trigonal PtPF [#156], under 2 GPa pressure
functional: rev-vdW-DF2
volume: 15.4 Å³/atom

wurtzite Si0.5Ge0.5, (0001) biaxial strain, ε∥ = -2.4%, ε⊥ = 0
functional: GW (G0W0@PBE)
calculated band gap: 0.81 eV
expt.: Si0.5Ge0.5 (alloy, amorphous): optical gap = 1.45 eV (film, hydrogenated a-Si,Ge:H, about 50 at.% Ge, glow discharge, Tauc plot)

hexagonal V3AlC2 [#194]
functional: BLYP
remark: doubtful: it includes the strain energy of another functional's geometry
energy of formation: -0.57 eV/atom

tetragonal La2O3 [#115]
functional: r2SCAN
shear modulus (Hill average): 37.99 GPa
Young's modulus (Hill average): 100.6 GPa
elastic constant C11: 165.3 GPa
elastic constant C12: 75.58 GPa
elastic constant C13: 54.42 GPa